LaRu2P2 [I4/mmm], (101) surface, 11.3 Å film by PBEsol => density of states within about 0.2 eV of the Fermi energy 0.712 states/eV per atom
TiPtTe4 [P-3m1], As substituting for Te (next to 3 Ti), 1 in 16 by HSE06+D3(BJ) (remark: doubtful) => density of states within about 0.4 eV of the Fermi energy 0.217 states/eV per atom